{"formula": "amorphous In-Ga-Zn oxide (In:Ga:Zn = 1:3:2)", "case": "Zn atom (bonded to 4 O; 2.27 Å from the defect) at interstitial H (charge +1; as a hydroxyl; nearest metals Zn at 2.3 Å, Ga at 2.3 Å, Zn at 2.8 Å, Ga at 2.9 Å and Ga at 3.0 Å)", "xc": "r2SCAN meta-GGA", "remark": "such values missed their lab check; a learned potential made the glass; includes a lasting rearrangement of the glass", "quadrupole coupling C_Q of ⁶⁷Zn [MHz]": 12.8, "field-gradient asymmetry η": 0.40}